Relaxed structures from a DFT study of these cases, among others:
- a bilayer of α-In2Se3-type In2Te3 (fourfold side up) on α-In2Se3-type In2Te3 (fourfold side down) in AbBcA BcAaB stacking; sites lettered from the bottom, anions in capitals
- a bilayer of α-In2Se3-type In2Te3 (fourfold side up) on α-In2Se3-type In2Te3 (fourfold side down) in AbBcA CaBbC stacking; sites lettered from the bottom, anions in capitals
- a bilayer of α-In2Se3-type In2Te3 (fourfold side up) on α-In2Se3-type In2Te3 (fourfold side down) midway between AbBcA BcAaB and AbBcA CaBbC stacking; sites lettered from the bottom, anions in capitals
- a bilayer of α-In2Se3-type In2Te3 (fourfold side up) on α-In2Se3-type In2Te3 (fourfold side down) in AbBcA AbCcA stacking; sites lettered from the bottom, anions in capitals
- a bilayer of α-In2Se3-type In2Te3 (fourfold side up) on α-In2Se3-type In2Te3 (fourfold side down) sliding from AbBcA BcAaB to AbBcA CaBbC stacking; sites lettered from the bottom, anions in capitals
- a bilayer of α-In2Se3-type In2Te3 (fourfold side up) on α-In2Se3-type In2Te3 (fourfold side down) with its upper layer shifted 1/6 of the cell's long diagonal from AbBcA AbCcA stacking; sites lettered from the bottom, anions in capitals
- a bilayer of α-In2Se3-type In2Te3 (fourfold side up) on α-In2Se3-type In2Te3 (fourfold side down) with its upper layer shifted 5/12 of the cell's long diagonal from AbBcA AbCcA stacking; sites lettered from the bottom, anions in capitals
- a bilayer of α-In2Se3-type In2Te3 (fourfold side up) on α-In2Se3-type In2Te3 (fourfold side down) with its upper layer shifted 7/12 of the cell's long diagonal from AbBcA AbCcA stacking; sites lettered from the bottom, anions in capitals

They can include metastable forms, forms that only their symmetry keeps from distorting, and reference structures, such as a clean host or a free molecule. Many lattices were held, and may come from another functional.

A free-standing sheet (4 In and 6 Te atoms), relaxed in r2SCAN+rVV10:
10
Lattice="3.7448 -2.1621 0 3.7448 2.1621 0 0 0 32" pbc="T T F"
Te 0 0 6.548
In 2.497 0 7.91
Te 2.497 0 10.631
In 4.993 0 12.432
Te 0 0 13.902
Te 0 0 18.098
In 2.497 0 19.568
Te 4.993 0 21.369
In 4.993 0 24.09
Te 0 0 25.452

A free-standing sheet (4 In and 6 Te atoms), relaxed in r2SCAN+rVV10 with the layers' lateral shift held:
10
Lattice="3.7448 -2.1621 0 3.7448 2.1621 0 0 0 32" pbc="T T F"
Te 0.305 0 6.97
In 2.81 0 8.333
Te 2.431 0 11.028
In 4.736 0 12.859
Te 7.195 0 14.328
Te 1.543 0 17.672
In 4.002 0 19.141
Te 6.307 0 20.972
In 5.928 0 23.667
Te 0.944 0 25.03

A free-standing sheet (4 In and 6 Te atoms), relaxed in r2SCAN+rVV10:
10
Lattice="3.7448 -2.1621 0 3.7448 2.1621 0 0 0 32" pbc="T T F"
Te 0 0 7.06
In 2.497 0 8.422
Te 2.497 0 11.145
In 4.993 0 12.944
Te 0 0 14.416
Te 2.497 0 17.584
In 4.993 0 19.056
Te 0 0 20.855
In 0 0 23.578
Te 2.497 0 24.94

A free-standing sheet (4 In and 6 Te atoms), relaxed in r2SCAN+rVV10 with the layers' lateral shift held:
10
Lattice="3.7448 -2.1621 0 3.7448 2.1621 0 0 0 32" pbc="T T F"
Te 7.362 0 7.034
In 2.365 0 8.396
Te 2.537 0 11.113
In 5.099 0 12.917
Te 0.113 0 14.388
Te 3.007 0 17.612
In 5.511 0 19.083
Te 0.584 0 20.887
In 0.756 0 23.604
Te 3.249 0 24.966

A free-standing sheet (4 In and 6 Te atoms), relaxed in r2SCAN+rVV10 with the layers' lateral shift held:
10
Lattice="3.7448 -2.1621 0 3.7448 2.1621 0 0 0 32" pbc="T T F"
Te 7.411 0 6.952
In 2.415 0 8.314
Te 2.52 0 11.034
In 5.057 0 12.835
Te 0.072 0 14.306
Te 3.673 0 17.694
In 6.177 0 19.165
Te 1.225 0 20.966
In 1.329 0 23.686
Te 3.823 0 25.048

A free-standing sheet (4 In and 6 Te atoms), relaxed in r2SCAN+rVV10 with the layers' lateral shift held:
10
Lattice="3.7448 -2.1621 0 3.7448 2.1621 0 0 0 32" pbc="T T F"
Te 0.051 0 6.956
In 2.548 0 8.319
Te 2.484 0 11.04
In 4.95 0 12.839
Te 7.443 0 14.309
Te 4.415 0 17.691
In 6.909 0 19.161
Te 1.885 0 20.96
In 1.821 0 23.681
Te 4.318 0 25.044

A free-standing sheet (4 In and 6 Te atoms), relaxed in r2SCAN+rVV10:
10
Lattice="3.7448 -2.1621 0 3.7448 2.1621 0 0 0 32" pbc="T T F"
Te 0 0 6.988
In 2.497 0 8.351
Te 2.497 0 11.073
In 4.993 0 12.87
Te 0 0 14.341
Te 4.993 0 17.659
In 0 0 19.13
Te 2.497 0 20.927
In 2.497 0 23.649
Te 4.993 0 25.012

A free-standing sheet (4 In and 6 Te atoms), relaxed in r2SCAN+rVV10 with the layers' lateral shift held:
10
Lattice="3.7448 -2.1621 0 3.7448 2.1621 0 0 0 32" pbc="T T F"
Te 7.27 0 6.833
In 2.27 0 8.195
Te 2.567 0 10.901
In 5.178 0 12.713
Te 0.19 0 14.182
Te 6.051 0 17.818
In 1.063 0 19.287
Te 3.674 0 21.099
In 3.971 0 23.805
Te 6.461 0 25.167

A free-standing sheet (4 In and 6 Te atoms), relaxed in rev-vdW-DF2:
10
Lattice="3.7648 -2.1736 0 3.7648 2.1736 0 0 0 33" pbc="T T F"
Te 0 0 7.042
In 2.51 0 8.426
Te 2.51 0 11.177
In 5.02 0 12.976
Te 0 0 14.468
Te 0 0 18.532
In 2.51 0 20.024
Te 5.02 0 21.823
In 5.02 0 24.574
Te 0 0 25.958

A free-standing sheet (4 In and 6 Te atoms), relaxed in rev-vdW-DF2 with the layers' lateral shift held:
10
Lattice="3.7648 -2.1736 0 3.7648 2.1736 0 0 0 33" pbc="T T F"
Te 0.395 0 7.618
In 2.917 0 9.003
Te 2.412 0 11.709
In 4.692 0 13.548
Te 7.153 0 15.048
Te 1.631 0 17.952
In 4.093 0 19.452
Te 6.373 0 21.291
In 5.868 0 23.997
Te 0.859 0 25.382

A free-standing sheet (4 In and 6 Te atoms), relaxed in rev-vdW-DF2:
10
Lattice="3.7648 -2.1736 0 3.7648 2.1736 0 0 0 33" pbc="T T F"
Te 0 0 7.65
In 2.51 0 9.034
Te 2.51 0 11.788
In 5.02 0 13.581
Te 0 0 15.084
Te 2.51 0 17.916
In 5.02 0 19.419
Te 0 0 21.212
In 0 0 23.966
Te 2.51 0 25.35

A free-standing sheet (4 In and 6 Te atoms), relaxed in rev-vdW-DF2 with the layers' lateral shift held:
10
Lattice="3.7648 -2.1736 0 3.7648 2.1736 0 0 0 33" pbc="T T F"
Te 7.318 0 7.648
In 2.292 0 9.032
Te 2.59 0 11.771
In 5.192 0 13.572
Te 0.177 0 15.076
Te 2.96 0 17.924
In 5.475 0 19.428
Te 0.548 0 21.229
In 0.845 0 23.968
Te 3.349 0 25.352

A free-standing sheet (4 In and 6 Te atoms), relaxed in rev-vdW-DF2 with the layers' lateral shift held:
10
Lattice="3.7648 -2.1736 0 3.7648 2.1736 0 0 0 33" pbc="T T F"
Te 7.125 0 7.637
In 2.09 0 9.023
Te 2.682 0 11.715
In 5.349 0 13.535
Te 0.324 0 15.039
Te 3.441 0 17.961
In 5.946 0 19.465
Te 1.083 0 21.285
In 1.675 0 23.977
Te 4.17 0 25.363

A free-standing sheet (4 In and 6 Te atoms), relaxed in rev-vdW-DF2 with the layers' lateral shift held:
10
Lattice="3.7648 -2.1736 0 3.7648 2.1736 0 0 0 33" pbc="T T F"
Te 0.016 0 7.475
In 2.526 0 8.859
Te 2.51 0 11.612
In 5.005 0 13.405
Te 7.512 0 14.902
Te 4.41 0 18.098
In 6.917 0 19.595
Te 1.883 0 21.388
In 1.867 0 24.141
Te 4.376 0 25.525

A free-standing sheet (4 In and 6 Te atoms), relaxed in rev-vdW-DF2:
10
Lattice="3.7648 -2.1736 0 3.7648 2.1736 0 0 0 33" pbc="T T F"
Te 0 0 7.502
In 2.51 0 8.887
Te 2.51 0 11.641
In 5.02 0 13.433
Te 0 0 14.93
Te 5.02 0 18.07
In 0 0 19.567
Te 2.51 0 21.359
In 2.51 0 24.113
Te 5.02 0 25.498

A free-standing sheet (4 In and 6 Te atoms), relaxed in rev-vdW-DF2 with the layers' lateral shift held:
10
Lattice="3.7648 -2.1736 0 3.7648 2.1736 0 0 0 33" pbc="T T F"
Te 7.245 0 7.374
In 2.217 0 8.758
Te 2.608 0 11.483
In 5.257 0 13.298
Te 0.243 0 14.792
Te 6.032 0 18.208
In 1.018 0 19.702
Te 3.667 0 21.517
In 4.058 0 24.242
Te 6.56 0 25.626

A free-standing sheet (4 In and 6 Te atoms), relaxed in optB86b-vdW:
10
Lattice="3.7553 -2.1681 0 3.7553 2.1681 0 0 0 33" pbc="T T F"
Te 0 0 7.05
In 2.504 0 8.437
Te 2.504 0 11.184
In 5.007 0 12.981
Te 0 0 14.475
Te 0 0 18.525
In 2.504 0 20.019
Te 5.007 0 21.816
In 5.007 0 24.563
Te 0 0 25.95

A free-standing sheet (4 In and 6 Te atoms), relaxed in optB86b-vdW with the layers' lateral shift held:
10
Lattice="3.7553 -2.1681 0 3.7553 2.1681 0 0 0 33" pbc="T T F"
Te 0.397 0 7.613
In 2.913 0 9.002
Te 2.401 0 11.703
In 4.679 0 13.54
Te 7.135 0 15.041
Te 1.627 0 17.959
In 4.084 0 19.46
Te 6.362 0 21.297
In 5.849 0 23.998
Te 0.855 0 25.387

A free-standing sheet (4 In and 6 Te atoms), relaxed in optB86b-vdW:
10
Lattice="3.7553 -2.1681 0 3.7553 2.1681 0 0 0 33" pbc="T T F"
Te 0 0 7.644
In 2.504 0 9.031
Te 2.504 0 11.782
In 5.007 0 13.574
Te 0 0 15.078
Te 2.504 0 17.922
In 5.007 0 19.426
Te 0 0 21.218
In 0 0 23.969
Te 2.504 0 25.356

A free-standing sheet (4 In and 6 Te atoms), relaxed in optB86b-vdW with the layers' lateral shift held:
10
Lattice="3.7553 -2.1681 0 3.7553 2.1681 0 0 0 33" pbc="T T F"
Te 7.291 0 7.645
In 2.276 0 9.033
Te 2.59 0 11.766
In 5.186 0 13.567
Te 0.182 0 15.072
Te 2.948 0 17.928
In 5.454 0 19.433
Te 0.54 0 21.234
In 0.853 0 23.967
Te 3.349 0 25.355

A free-standing sheet (4 In and 6 Te atoms), relaxed in optB86b-vdW with the layers' lateral shift held:
10
Lattice="3.7553 -2.1681 0 3.7553 2.1681 0 0 0 33" pbc="T T F"
Te 6.599 0 7.942
In 1.554 0 9.352
Te 2.972 0 11.751
In 5.738 0 13.632
Te 0.662 0 15.141
Te 3.093 0 17.859
In 5.528 0 19.368
Te 0.783 0 21.249
In 2.202 0 23.648
Te 4.667 0 25.058

A free-standing sheet (4 In and 6 Te atoms), relaxed in optB86b-vdW with the layers' lateral shift held:
10
Lattice="3.7553 -2.1681 0 3.7553 2.1681 0 0 0 33" pbc="T T F"
Te 0.02 0 7.475
In 2.523 0 8.863
Te 2.502 0 11.612
In 4.99 0 13.405
Te 7.49 0 14.903
Te 4.402 0 18.097
In 6.902 0 19.595
Te 1.879 0 21.388
In 1.858 0 24.137
Te 4.361 0 25.525

A free-standing sheet (4 In and 6 Te atoms), relaxed in optB86b-vdW:
10
Lattice="3.7553 -2.1681 0 3.7553 2.1681 0 0 0 33" pbc="T T F"
Te 0 0 7.506
In 2.504 0 8.894
Te 2.504 0 11.644
In 5.007 0 13.435
Te 0 0 14.933
Te 5.007 0 18.067
In 0 0 19.565
Te 2.504 0 21.356
In 2.504 0 24.106
Te 5.007 0 25.494

A free-standing sheet (4 In and 6 Te atoms), relaxed in optB86b-vdW with the layers' lateral shift held:
10
Lattice="3.7553 -2.1681 0 3.7553 2.1681 0 0 0 33" pbc="T T F"
Te 7.203 0 7.384
In 2.187 0 8.772
Te 2.615 0 11.487
In 5.262 0 13.304
Te 0.258 0 14.799
Te 6.001 0 18.201
In 0.997 0 19.696
Te 3.644 0 21.513
In 4.072 0 24.228
Te 6.566 0 25.616

A free-standing sheet (4 In and 6 Te atoms), relaxed in LDA:
10
Lattice="3.693 -2.1322 0 3.693 2.1322 0 0 0 32" pbc="T T F"
Te 0 0 6.724
In 2.462 0 8.082
Te 2.462 0 10.786
In 4.924 0 12.544
Te 0 0 14.012
Te 0 0 17.988
In 2.462 0 19.456
Te 4.924 0 21.214
In 4.924 0 23.918
Te 0 0 25.276

A free-standing sheet (4 In and 6 Te atoms), relaxed in LDA with the layers' lateral shift held:
10
Lattice="3.693 -2.1322 0 3.693 2.1322 0 0 0 32" pbc="T T F"
Te 0.391 0 7.333
In 2.863 0 8.692
Te 2.357 0 11.353
In 4.607 0 13.141
Te 7.017 0 14.627
Te 1.6 0 17.373
In 4.01 0 18.859
Te 6.26 0 20.647
In 5.754 0 23.308
Te 0.84 0 24.667

A free-standing sheet (4 In and 6 Te atoms), relaxed in LDA:
10
Lattice="3.693 -2.1322 0 3.693 2.1322 0 0 0 32" pbc="T T F"
Te 0 0 7.364
In 2.462 0 8.722
Te 2.462 0 11.432
In 4.924 0 13.18
Te 0 0 14.668
Te 2.462 0 17.332
In 4.924 0 18.82
Te 0 0 20.568
In 0 0 23.278
Te 2.462 0 24.636

A free-standing sheet (4 In and 6 Te atoms), relaxed in LDA with the layers' lateral shift held:
10
Lattice="3.693 -2.1322 0 3.693 2.1322 0 0 0 32" pbc="T T F"
Te 7.175 0 7.366
In 2.246 0 8.725
Te 2.545 0 11.418
In 5.093 0 13.174
Te 0.176 0 14.663
Te 2.902 0 17.337
In 5.371 0 18.826
Te 0.533 0 20.582
In 0.832 0 23.275
Te 3.288 0 24.634

A free-standing sheet (4 In and 6 Te atoms), relaxed in LDA with the layers' lateral shift held:
10
Lattice="3.693 -2.1322 0 3.693 2.1322 0 0 0 32" pbc="T T F"
Te 6.532 0 7.701
In 1.575 0 9.079
Te 2.936 0 11.469
In 5.59 0 13.263
Te 0.602 0 14.772
Te 3.091 0 17.228
In 5.489 0 18.737
Te 0.757 0 20.531
In 2.118 0 22.921
Te 4.547 0 24.299

A free-standing sheet (4 In and 6 Te atoms), relaxed in LDA with the layers' lateral shift held:
10
Lattice="3.693 -2.1322 0 3.693 2.1322 0 0 0 32" pbc="T T F"
Te 7.382 0 7.178
In 2.457 0 8.536
Te 2.468 0 11.244
In 4.926 0 12.994
Te 0.001 0 14.472
Te 4.308 0 17.528
In 6.769 0 19.006
Te 1.841 0 20.756
In 1.851 0 23.464
Te 4.312 0 24.822

A free-standing sheet (4 In and 6 Te atoms), relaxed in LDA:
10
Lattice="3.693 -2.1322 0 3.693 2.1322 0 0 0 32" pbc="T T F"
Te 0 0 7.209
In 2.462 0 8.567
Te 2.462 0 11.275
In 4.924 0 13.024
Te 0 0 14.502
Te 4.924 0 17.498
In 0 0 18.976
Te 2.462 0 20.725
In 2.462 0 23.433
Te 4.924 0 24.791

A free-standing sheet (4 In and 6 Te atoms), relaxed in LDA with the layers' lateral shift held:
10
Lattice="3.693 -2.1322 0 3.693 2.1322 0 0 0 32" pbc="T T F"
Te 7.214 0 7.015
In 2.288 0 8.373
Te 2.511 0 11.071
In 5.065 0 12.833
Te 0.156 0 14.305
Te 5.999 0 17.695
In 1.09 0 19.167
Te 3.644 0 20.929
In 3.867 0 23.627
Te 6.327 0 24.985

A free-standing sheet (4 In and 6 Te atoms), relaxed in r2SCAN+rVV10 with the layers' lateral shift held:
10
Lattice="3.7448 -2.1621 0 3.7448 2.1621 0 0 0 32" pbc="T T F"
Te 3.674 2.014 6.921
In 2.424 -0.152 8.283
Te 2.513 0.034 10.997
In 5.051 0.126 12.805
Te 3.814 -2.022 14.276
Te 3.676 0.401 17.724
In 6.183 0.415 19.195
Te 1.232 0.506 21.003
In 1.321 0.692 23.717
Te 3.816 0.688 25.079
